First-principles data

hydroxylated low-quartz SiO2(0001) with 9.7 geminal Si-OH per nm², etch step (*O)2SiF(OH) + H2O(g) → (*O)SiF(OH)2 + *OH (H2O breaking the Si-O back bond), lateral cell area of 1.44 nm²; r2SCAN+rVV10; transition-state Bader charge of the reacting Si atom: 3.35 e; transition-state Bader charge of the reacting H atom: 0.65 e